Na2Te (space group Fm-3m), neutral Li interstitial, 24-atom cell; PBE (remark: doubtful); net magnetic moment of the simulation cell (spin only): 0.070 Bohr magnetons; highest spin magnetic moment among all atomic sites: 0.025 Bohr magnetons
orthorhombic Li₂NiO₂, neutral lithium monovacancy (V_Li), 45-atom cell; PBEsol; net magnetic moment of the simulation cell (spin only): 1 Bohr magnetons; highest spin magnetic moment among all atomic sites: 0.094 Bohr magnetons